Computed values

Y<sub>2</sub>PTe (space group R-3m) | optB88-vdW | electronic density of states near the Fermi level (within about 0.2 eV): 0.388 states/eV per atom | mean carrier speed at the Fermi energy: 5.700 10⁵ m/s
Pt<sub>2</sub>Zn<sub>2</sub>Si (space group P-3m1) | BLYP (remark: doubtful: it relaxed to a cell whose proportions differ from the given one's by over 8%) | electronic density of states near the Fermi level (within about 0.2 eV): 0.323 states/eV per atom
Sr2BeSb2 (space group Cmc21) | rMS-RPBEl | electronic density of states near the Fermi level (within about 0.2 eV): 0.080 states/eV per atom
cubic perovskite BaMoO3 (space group Pm-3m), -3% uniaxial strain along [111] | SG4 | electronic density of states near the Fermi level (within about 0.2 eV): 0.360 states/eV per atom | strain energy per atom: 8.746 meV per atom | stress along the uniaxial loading direction (positive for tension): -7.157 GPa
NiCuAl (space group Cmcm), +2.4% biaxial strain in (010), no Poisson relaxation | vdW-DF3-opt1 | electronic density of states near the Fermi level (within about 0.2 eV): 0.307 states/eV per atom | strain energy per atom: 13.50 meV per atom | mean in-plane normal stress in the tension-positive convention: 8.132 GPa
La<sub>2</sub>PtCu (space group Amm2), -3.6% biaxial strain in (100), no Poisson relaxation | PBEsol | electronic density of states near the Fermi level (within about 0.2 eV): 0.942 states/eV per atom | mean carrier speed at the Fermi energy: 3.425 10⁵ m/s | strain energy per atom: 32.50 meV per atom | mean in-plane normal stress in the tension-positive convention: -6.370 GPa
BaGa<sub>2</sub>Si<sub>2</sub> (space group P-3m1), at the lattice parameters of BaAl<sub>2</sub>Si<sub>2</sub> | HSE06 | electronic density of states near the Fermi level (within about 0.2 eV): 0.118 states/eV per atom
Sc2MnIr2Sn (space group P-3m1) | HSE06 | electronic density of states near the Fermi level (within about 0.2 eV): 0.253 states/eV per atom | near-E<sub>F</sub> spin polarization: 11.99 % | VRH shear modulus G: 57.03 GPa | Young's modulus (Voigt–Reuss–Hill average): 151.0 GPa | C<sub>11</sub>: 250.4 GPa | C<sub>12</sub>: 106.1 GPa
Ag<sub>5</sub>In (space group R32) | BEEF-vdW | electronic density of states near the Fermi level (within about 0.2 eV): 0.286 states/eV per atom
IrB (space group Pnma) | WC | electronic density of states near the Fermi level (within about 0.2 eV): 0.118 states/eV per atom
BaCd<sub>2</sub>AuZn (space group I4mm), at the lattice parameters of BaMg<sub>2</sub>AuZn | PBEsol | electronic density of states near the Fermi level (within about 0.2 eV): 0.599 states/eV per atom | polarization-averaged intraband plasma energy: 5.213 eV | bare in-plane plasma frequency ω<sub>p</sub>,ab: 5.289 eV | c-axis Drude plasma frequency: 5.057 eV | ⟨ρλ⟩ (orientational average): 12.28 10⁻¹⁶ Ω m² | ρ<sub>0λ</sub> within the basal plane: 11.48 10⁻¹⁶ Ω m²
Sr2LuWO6 (space group C2/m) | PBEsol | electronic density of states near the Fermi level (within about 0.2 eV): 0.332 states/eV per atom | VRH shear modulus G: 57.92 GPa | Young's modulus (Voigt–Reuss–Hill average): 154.7 GPa | VRH Poisson's ratio: 0.335 | longitudinal sound velocity v<sub>l</sub> (polycrystalline): 5.470 km s⁻¹ | aggregate shear-wave velocity V<sub>S</sub>: 2.724 km s⁻¹
La<sub>2</sub>PdCuGe<sub>2</sub> (space group P-6m2), +2.4% [1-100] uniaxial strain | LDA | electronic density of states near the Fermi level (within about 0.2 eV): 0.656 states/eV per atom
MgSr2Al7 (space group P-4m2), on the lattice of MgLa2Al7 | r2SCAN+D3(BJ)-ATM (remark: doubtful) | electronic density of states near the Fermi level (within about 0.2 eV): 0.223 states/eV per atom
CoGe (space group Pnma), -3% biaxial strain parallel to (010) | HSE06 | electronic density of states near the Fermi level (within about 0.2 eV): 0.514 states/eV per atom | strain energy per atom: 14.99 meV per atom | mean in-plane normal stress in the tension-positive convention: -4.888 GPa
MoRh<sub>2</sub>Al (space group I4/mmm) | HISS | electronic density of states near the Fermi level (within about 0.2 eV): 0.178 states/eV per atom | near-E<sub>F</sub> spin polarization: 33.03 % | highest spin magnetic moment among all atomic sites: 0.573 μB
HfSi (space group P63/mmc) | r2SCAN+SOC | electronic density of states near the Fermi level (within about 0.2 eV): 0.150 states/eV per atom | relative energy E<sub>rel</sub> (reference: Cmcm structure): 649.1 meV per atom
D019 Fe3Ga (space group P63/mmc), +1.6% biaxial strain in the (10-10) plane, other dimensions held | PBEsol | electronic density of states near the Fermi level (within about 0.2 eV): 0.676 states/eV per atom | near-E<sub>F</sub> spin polarization: -12.11 % | highest spin magnetic moment among all atomic sites: 2.265 μB | strain energy per atom: 6.504 meV per atom | mean in-plane normal stress in the tension-positive convention: 5.867 GPa [measured: unstrained Fe3Ga (Fm-3m): ordered moment 1.5 μB (for Fe, 298 K, site A)]
KNi<sub>2</sub>Se<sub>2</sub> (space group I4/mmm), 8 GPa | HISS (remark: doubtful: it relaxed to a cell whose proportions differ from the given one's by over 8%) | electronic density of states near the Fermi level (within about 0.2 eV): 0.529 states/eV per atom
BaMgAu<sub>2</sub>In<sub>2</sub> (space group P-3m1) | r2SCAN | electronic density of states near the Fermi level (within about 0.2 eV): 0.415 states/eV per atom
Ta<sub>2</sub>NbSi (space group Ama2), +1% biaxial strain in (010), no Poisson relaxation | PBEsol | electronic density of states near the Fermi level (within about 0.2 eV): 1.109 states/eV per atom | strain energy per atom: 4.517 meV per atom | mean in-plane normal stress in the tension-positive convention: 4.315 GPa
CaHfN<sub>2</sub> (space group R-3m) | r2SCAN | electronic density of states near the Fermi level (within about 0.2 eV): 0.478 states/eV per atom | mean carrier speed at the Fermi energy: 3.079 10⁵ m/s
Au<sub>2</sub>SnSb (space group R3m) | LDA | electronic density of states near the Fermi level (within about 0.2 eV): 0.452 states/eV per atom | mean carrier speed at the Fermi energy: 9.533 10⁵ m/s
Zr2Zn3In (space group Pmm2) | HSE12s | electronic density of states near the Fermi level (within about 0.2 eV): 0.398 states/eV per atom
MgScCu4 (space group F-43m), -1% uniaxial strain along [111] | OFR2 | electronic density of states near the Fermi level (within about 0.2 eV): 0.514 states/eV per atom | strain energy per atom: 0.776 meV per atom | stress along the uniaxial loading direction (positive for tension): -1.959 GPa
Ti<sub>2</sub>Ag<sub>3</sub> (space group C2/m) | LDA | electronic density of states near the Fermi level (within about 0.2 eV): 1.261 states/eV per atom | near-E<sub>F</sub> spin polarization: 22.97 % | highest spin magnetic moment among all atomic sites: 0.577 μB
Fe<sub>2</sub>CoPd<sub>2</sub>Ni (space group P4mm) | r2SCAN | electronic density of states near the Fermi level (within about 0.2 eV): 0.846 states/eV per atom | near-E<sub>F</sub> spin polarization: -67.98 % | highest spin magnetic moment among all atomic sites: 3.205 μB
CaRhCoP2 (space group I-4m2) | MS-PBEl | electronic density of states near the Fermi level (within about 0.2 eV): 0.449 states/eV per atom | near-E<sub>F</sub> spin polarization: 32.42 % | highest spin magnetic moment among all atomic sites: 0.980 μB
CuAuO<sub>2</sub> (space group R-3m) | rev-vdW-DF2 | electronic density of states near the Fermi level (within about 0.2 eV): 0.492 states/eV per atom | mean carrier speed at the Fermi energy: 3.258 10⁵ m/s
ScGe (space group Cmcm) | PBEsol | electronic density of states near the Fermi level (within about 0.2 eV): 0.502 states/eV per atom | mean carrier speed at the Fermi energy: 4.491 10⁵ m/s | polarization-averaged intraband plasma energy: 3.886 eV | ⟨ρλ⟩ (orientational average): 15.59 10⁻¹⁶ Ω m²
ordered CoGa<sub>0.5</sub>Al<sub>0.5</sub> (space group Fm-3m) | PBEsol | electronic density of states near the Fermi level (within about 0.2 eV): 0.586 states/eV per atom | mean carrier speed at the Fermi energy: 2.815 10⁵ m/s | polarization-averaged intraband plasma energy: 4.171 eV | ⟨ρλ⟩ (orientational average): 15.21 10⁻¹⁶ Ω m²
HfV3Ga2C2 (space group P3m1) | mBEEF | electronic density of states near the Fermi level (within about 0.2 eV): 0.521 states/eV per atom